DFT results

SG4 run on hexagonal ordered ZrPtGa0.5Al0.5 (space group P-6m2, #187) finished: ΔEf = -0.96 eV per atom
PBEsol run on tetragonal Lu2 Mg2 Zr1 (space group I4/mmm, #139) finished: ΔEf = -0.04 eV per atom